compound	system	method	remark	result
interstitial O near the Si₄O₅N₂/Si(001) interface	8.1 Å into the Si from interface 1, bonded to 2 Si at charge 0	HISS	one site in one model; shallow levels aren't counted	equilibrium charge state for any Fermi level position in the Si gap 0.00 e
OH-terminated amorphous SiO₂ (4.1 OH nm⁻²)	reaction [C2F3O2]* + Mo(CO)6 → [C2F3O2]Mo(CO)5* + CO at a full inhibitor layer of CF3COOH (bound by CF3COOH + OH* → C2O2F3* + H2O; 3.4 per nm²), lateral cell area: 1.45 nm²	rev-vdW-DF2//r2SCAN+rVV10	not checked against measurements; an unconfirmed saddle; one patch of a glass that a learned potential made; the slab has a lower form	transition-state energy referenced to the reactants at infinite separation 1.01 eV; transition-state energy relative to the adsorbed state 1.46 eV